Calculated properties

bare α-Al2O3(0001), surface Al atom (bonded to 5 O; 1.5 Å below the adsorbate-free surface's top heavy atom) beside intact adsorbed hexafluoroacetylacetone (enol), coverage 0.73 per nm² by r²SCAN+rVV10 (remark: at best metastable, as a reacted form is lower; a bond of the surface opens) → minimum Al–O bond length 1.81 angstrom, d_max(Al–O) 1.88 angstrom